First-principles data

compound; space group; method; absorption of a small sphere in water (400 to 700 nm) [μm²/μm³]; absorption of a small sphere in water (700 to 1350 nm) [μm²/μm³]
Ba₂Au₆SiBi; R3̄m, no. 166; r²SCAN; 20; 5.2
W₂Co₂₁B₆; Fm3̄m, no. 225; r²SCAN; 12; 3.7
MgNi₄Rh; F4̄3m, no. 216; r²SCAN; 13; 4.8
Pd₁₂PtZn₃; P4/mmm, no. 123; r²SCAN; 17; 3.3
La₂Zn₄GaAl₃; P4̄m2, no. 115; r²SCAN; 12; 5.1
Y2AuGa3; P3m1; r²SCAN; 12; 3.2
Sr₃Rh₄Zn₄; I4̄3m, no. 217; r²SCAN; 22; 3.4
Cu₂Au₆In; C2/m, no. 12; r²SCAN; 26; 1.4
Zr₂Pd₈Si; Immm, no. 71; r²SCAN; 10; 4.8
Ca₄RhZn₃; Pmm2, no. 25; r²SCAN; 31; 6.0
Ag2BiSbTe4; I-4m2; r2SCAN+rVV10; 12; 2.7
Sc₅Ir₄Ag; P4/mmm, no. 123; r²SCAN; 23; 4.0
Sc2HfPd; P4/mmm; r²SCAN; 23; 4.4
BiMg₂O₄; C2/m, no. 12; r²SCAN; 4.9; 7.5
HfPd₉Bi₂; P4/mmm, no. 123; r²SCAN; 12; 4.0
Y₃Mg₄Pd₄; Immm, no. 71; r²SCAN; 28; 4.1
YbAl₂Si₂; P3̄m1, no. 164; r²SCAN; 7.4; 5.9
Cu₃Au₈Ga₂; P2/m, no. 10; r²SCAN; 23; 1.7
La₃Fe₂Si₂N₃; I4/mmm, no. 139; r²SCAN; 14; 6.9
La2NiRu; P21/m; r²SCAN; 12; 3.2
AgAuSn2Se4; Fmm2; r2SCAN+rVV10; 12; 5.0
CaMg2Cu2Ge2; R-3m; r²SCAN; 8.7; 5.3
Ba₂Ag₃AuZn₄; P4̄m2, no. 115; r²SCAN; 23; 4.6
La₂RhPt₃Sn₄; P4̄m2, no. 115; r²SCAN; 21; 6.9
MoRh₂Al₈; Immm, no. 71; r²SCAN; 8.7; 4.7
La₂TiPd₃Ge₄; P4̄m2, no. 115; r²SCAN; 18; 5.2
Fe₈Co; I4/mmm, no. 139; r²SCAN; 15; 6.3
Mg₅Sn₂; Cmcm, no. 63; r²SCAN; 9.6; 4.3
Hf2CS; R3m; r²SCAN; 17; 5.1
Zr₆CuAl₂; P6̄2m, no. 189; r²SCAN; 16; 5.0
CaAuAs; P6₃/mmc, no. 194; r²SCAN; 11; 2.8
SrAg₂Zn₃; P6/mmm, no. 191; r²SCAN; 25; 3.2